Q: What does r²SCAN+D3(BJ) give for the point defect N_O in H3OBr (space group R3m) (1 of 9 replaced)?
A: The net spin magnetic moment per cell is 1 μB.

Q: What does HSE12 give for the point defect Rh_Ir in Sr3CoIrO6 (space group R-3c) (1 of 4 replaced)?
A: The net spin magnetic moment per cell is 16 μB and the maximum site-projected spin moment is 3.115 μB.

Q: What does DFT-PBEsol give for the point defect Cu_Mg in KMg4Sb3 (space group P4/mmm) (1 of 16 replaced) (remark: doubtful)?
A: The net spin magnetic moment per cell is 0.250 μB and the maximum site-projected spin moment is 0.038 μB.

Task: estimate the DFT-r2SCAN result for Bi substituting for Pb in Mg2PbMnO6 (space group R3) (1 in 4).
Answer: net spin magnetic moment per cell 11 μB and maximum site-projected spin moment 2.659 μB

Q: What does DFT-PBEsol give for the point defect Sb_S (next to 2 Cr) in LaCrS3 (space group Pnma) (1 of 24 replaced) (remark: doubtful: the moment doesn't fit the electron count, so bands are partly filled on this k-mesh)?
A: The net spin magnetic moment per cell is 23.89 μB and the maximum site-projected spin moment is 2.775 μB.

Task: estimate the vdW-DF result for the point defect Ag_In in InNbO4 (space group P2/c) (25% Ag-doped) (remark: doubtful: the cells may be in different spin or electronic states, so their differences needn't come from the stated change).
Answer: net spin magnetic moment per cell 1.996 μB

Q: What does DFT-r2SCAN give for the point defect Va_Sn^{0} (site 1 of 2) in ordered Sn0.75Si0.25O2 (space group Immm) (36-atom host supercell)?
A: The net spin magnetic moment per cell is 4 μB and the maximum site-projected spin moment is 0.596 μB.

Q: What does EV93 give for a neutral P-on-Ga antisite (site 1 of 2) in InGa2AlP4 (space group Amm2) (32-atom cell) (remark: doubtful)?
A: The net spin magnetic moment per cell is 0.222 μB and the maximum site-projected spin moment is 0.052 μB.

Task: estimate the MS-B86bl result for I substituting for S (site 2 of 3) in K3HWOS4 (space group Pmn21) (1 in 16).
Answer: net spin magnetic moment per cell 1 μB and maximum site-projected spin moment 0.546 μB

Task: estimate the DFT (LDA) result for the point defect Ga_Zn (site 2 of 3) in ordered Mg0.5Zn0.5Se (space group P1) (1 of 6 replaced) (remark: doubtful).
Answer: net spin magnetic moment per cell 0.292 μB and maximum site-projected spin moment 0.071 μB

Q: What does r²SCAN+D3(BJ)-ATM give for the point defect P_S in KAuCdS2 (space group P2/c) (1 of 12 replaced)?
A: The net spin magnetic moment per cell is 1 μB and the maximum site-projected spin moment is 0.324 μB.

Q: What does LDA+U give for I substituting for Br in H4CoO2Br2 (space group C2/m) (1 in 6)?
A: The net spin magnetic moment per cell is 9 μB and the maximum site-projected spin moment is 2.569 μB.